Crystal & System & Method & Remark & Thermochemical threshold energy at 0 K [eV] \\
\hline
process e⁻ + IrO2(OH) → IrO2⁻ + OH (DEA, gas phase) & - & ωB97M-V//ωB97X-D3(BJ) & not checked against measurements & -0.07 \\
ion-pair production in the gas phase (e + RuOBr4 → RuOBr3⁺ + Br⁻ + e) & - & CCSD(T)//ωB97X-D3(BJ) & not checked against measurements; some of this molecule's thresholds have a large triples correction & 7.22 \\
Sn⁻ production from gas-phase SnO by electron attachment with O atom loss & - & ωB97M-V//ωB97X-D3(BJ) & not checked against measurements & 4.13 \\
gas-phase dissociative ionization e⁻ + SiCl3(OiPr) → SiCl2(OiPr) + Cl⁺ + 2 e⁻ & - & r2SCAN-D4//ωB97X-D3(BJ) & not checked against measurements & 17.71 \\
gas-phase dissociative electron attachment e⁻ + InH(OMe)2 → InH(OMe) + OCH3⁻ & - & PBE0-D3(BJ)//ωB97X-D3(BJ) & not checked against measurements & 1.51 \\
the gas-phase dissociative electron attachment e⁻ + BMe2(OSiH3) → BMe2 + SiH3O⁻ & - & r2SCAN-D4//ωB97X-D3(BJ) & not checked against measurements & 2.99 \\
the gas-phase dissociative electron attachment e⁻ + SiH2(NiPr2) → SiH(NiPr2) + H⁻ & - & CCSD(T)//ωB97X-D3(BJ) & not checked against measurements & 1.37 \\
gas-phase ion-pair formation e⁻ + Al(acac)3 → Al(acac)2⁺ + acac⁻ + e⁻ & acac: acetylacetonato & PBE0-D3(BJ)//ωB97X-D3(BJ) & not checked against measurements & 6.23 \\
gas-phase dissociative ionization e⁻ + HfCpMe2 → HfCpMe + CH3⁺ + 2 e⁻ & - & PBE0-D3(BJ)//ωB97X-D3(BJ) & not checked against measurements & 13.11 \\
dissociative (e,2e) reaction of gas-phase RuCl2(CO)3 leading to neutral RuCl(CO)3 and the Cl⁺ ion & - & PBE0-D3(BJ)//ωB97X-D3(BJ) & not checked against measurements & 15.95 \\
gas-phase dissociative electron attachment e⁻ + GeMe2(NMe2) → GeMe2⁻ + NMe2 & - & r2SCAN-D4//ωB97X-D3(BJ) & not checked against measurements & 1.34 \\
gas-phase ion-pair formation e⁻ + Si(vinyl) → Si⁻ + C2H3⁺ + e⁻ & - & CCSD(T)//ωB97X-D3(BJ) & not checked against measurements & 10.63 \\
the gas-phase dissociative ionization e⁻ + MoCp2(OH) → MoCp(OH) + Cp⁺ + 2 e⁻ & - & r2SCAN-D4//ωB97X-D3(BJ) & not checked against measurements & 11.29 \\
gas-phase ion-pair formation e⁻ + TaEtCl2 → TaEtCl⁺ (rearranged) + Cl⁻ + e⁻ & - & CCSD(T)//ωB97X-D3(BJ) & not checked against measurements; a ground state's spin is unsure & 8.20 \\
gas-phase ion-pair formation e⁻ + Ta(NtBu)(NMe2)3 → Ta(NMe2)3⁺ + NtBu⁻ + e⁻ & - & r2SCAN-D4//ωB97X-D3(BJ) & not checked against measurements & 10.55 \\
gas-phase dissociative electron attachment e⁻ + ZnMe(NC4H8) → ZnMe⁻ + NC4H8 & ligand: pyrrolidino & ωB97M-V//ωB97X-D3(BJ) & not checked against measurements & 2.11 \\
dipolar dissociation (DD) channel e⁻ + IrCl3(OH) → [OH]⁻ + [IrCl3]⁺ + e⁻ (gas phase) & - & B2GP-PLYP-D3(BJ)//ωB97X-D3(BJ) & not checked against measurements; a ground state's spin is unsure & 10.05 \\
gas-phase dissociative ionization e⁻ + Co(NH2)(chd) → Co(NH2) + chd⁺ + 2 e⁻ & chd: 1,3-cyclohexadiene & PBE0-D3(BJ)//ωB97X-D3(BJ) & not checked against measurements; a ground state's spin is unsure & 9.72 \\
gas-phase dissociative electron attachment e⁻ + GeMe(NH2) → Ge(NH2) + CH3⁻ & - & PBE0-D3(BJ)//ωB97X-D3(BJ) & not checked against measurements & 2.75 \\
gas-phase ion-pair formation e⁻ + TaEtCl4 → TaCl4⁻ + C2H5⁺ + e⁻ & - & PBE0-D3(BJ)//ωB97X-D3(BJ) & not checked against measurements; a ground state's spin is unsure & 8.55 \\
the gas-phase dissociative electron attachment e⁻ + LiCl → Li + Cl⁻ & - & PBE0-D3(BJ)//ωB97X-D3(BJ) & not checked against measurements & 1.10 \\
gas-phase dissociative electron attachment e⁻ + GeF4(SMe2) → GeF3(SMe2)⁻ (as loosely held pieces) + F & - & PBE0-D3(BJ)//ωB97X-D3(BJ) & not checked against measurements & 1.54 \\
gas-phase dissociative ionization e⁻ + AsH(iPr) → As(iPr) + H⁺ + 2 e⁻ & - & CCSD(T)//ωB97X-D3(BJ) & not checked against measurements & 16.50 \\
gas-phase ion-pair formation e⁻ + MgCl(OiPr) → Mg(OiPr)⁺ (rearranged) + Cl⁻ + e⁻ & - & B2GP-PLYP-D3(BJ)//ωB97X-D3(BJ) & not checked against measurements & 8.37 \\
gas-phase dissociative ionization e⁻ + MgCl(OSiMe3) → MgCl + OSiMe3⁺ (rearranged) + 2 e⁻ & - & B2GP-PLYP-D3(BJ)//ωB97X-D3(BJ) & not checked against measurements & 10.88 \\
the gas-phase ion-pair formation e⁻ + TaCl5(SMe2) → TaCl4(SMe2)⁺ + Cl⁻ + e⁻ & - & r2SCAN-D4//ωB97X-D3(BJ) & not checked against measurements & 6.65 \\
gas-phase DEA reaction ReO2Cl + e⁻ → ReOCl + O⁻ & - & r2SCAN-D4//ωB97X-D3(BJ) & not checked against measurements & 5.52 \\
gas-phase dissociative ionization e⁻ + InCl2(NMe3) → InCl2⁺ + NMe3 + 2 e⁻ & - & r2SCAN-D4//ωB97X-D3(BJ) & not checked against measurements & 9.38 \\
gas-phase dissociative ionization e⁻ + VO(OiPr)2 → VO(OiPr) + OiPr⁺ (rearranged) + 2 e⁻ & - & ωB97M-V//ωB97X-D3(BJ) & not checked against measurements & 9.79 \\
the gas-phase dissociative ionization e⁻ + SiCl3(Me-amd) → SiCl2(Me-amd)⁺ + Cl + 2 e⁻ & Me-amd: N,N'-dimethylacetamidinato & PBE0-D3(BJ)//ωB97X-D3(BJ) & not checked against measurements & 9.43 \\
Cl atom elimination from TaCl3 upon gas-phase electron capture to leave the TaCl2⁻ anion & - & r2SCAN-D4//ωB97X-D3(BJ) & not checked against measurements; a ground state's spin is unsure & 3.71 \\
gas-phase DEA reaction ZnCl2 + e⁻ → ZnCl + Cl⁻ & - & PBE0-D3(BJ)//ωB97X-D3(BJ) & not checked against measurements & 0.80 \\